DFT results

trigonal Pd₃Bi₅Te (P3m1) was studied in PBEsol, where its logarithmically averaged phonon energy ħω_log including SOC equals 8.5 meV, its London penetration depth λ_L in the clean limit, including SOC equals 50 nm, its clean-limit coherence length with SOC equals 1954 nm and its λ_ep⟨(ħω)²⟩ including spin–orbit effects equals 45 meV².

Within r2SCAN, rhombohedral magnesium telluride (R-3m) is found to have a total magnetic moment per atom of 0.00 μB per atom.

rhombohedral MgPdF₆ (R-3) (temperature: 300) was studied in Boltzmann equation in r2SCAN, where its average lattice thermal conductivity at 300 K (r2SCAN) equals 10.3 W/m·K, its lattice thermal conductivity along the least conductive direction at 300 K (BTE, r2SCAN) equals 9.01 W/m·K, its highest-to-lowest directional ratio of lattice thermal conductivity κ_l at 300 K obtained by solving the BTE with r2SCAN force constants equals 1.44, its ⟨Γ/ω⟩ (phonon BTE, r2SCAN, 300 K) equals 1.81 % and its relative coherence contribution to the lattice thermal conductivity at 300 K (BTE, r2SCAN) equals 3.06 %.

rhombohedral MnFeAl₄N₆ (R3m) (wavelength: 555, thickness: 200) was studied in PBEsol, where its CIELAB b* equals 10, its chroma equals 10, its solar absorptance of a flat surface equals 57 %, its visible light transmission (VLT) at 200 nm film thickness equals 0.00 %, its width of the spectral range with hyperbolic behavior equals 0.03 eV and its ΔR between polarizations at 555 nm equals 24 points.

Ag2Ga2TeS3 (C2) was studied in r2SCAN, where its lattice thermal conductivity along the a axis at 300 K from the Boltzmann transport equation with r2SCAN equals 0.68 W/m·K, its BTE-calculated b-direction phonon thermal conductivity κ_ph at 300 K in r2SCAN equals 0.57 W/m·K, its c-axis κ_lat at 300 K from first-principles Boltzmann transport (r²SCAN) equals 0.71 W/m·K, its phonon mean free path at which the normalized cumulative κ_L reaches 0.5 (BTE with r2SCAN, T = 300 K) equals 6.6 nm, its direction-averaged phonon thermal conductivity of the isotopically pure crystal at 300 K from the Boltzmann transport equation with r2SCAN equals 0.65 W/m·K and its 4ph scattering rate Γ_4ph normalised by the total rate for heat-carrying modes at 300 K (BTE with r2SCAN force constants) equals 24.4 %.

monoclinic Mo₂SiTeSe₅ (P2) was studied in r2SCAN+rVV10, where its volume per atom equals 27.0 Å3/atom.

monoclinic Hg₂SiSe₄ (Pc) was studied in r2SCAN+rVV10, where its formation energy per atom equals -0.37 eV atom⁻¹.

Within r2SCAN+rVV10, from the optical spectrum, hexagonal RbB₄N₄ (P-6m2) is found to have an ω_p,intra of 2.41 eV.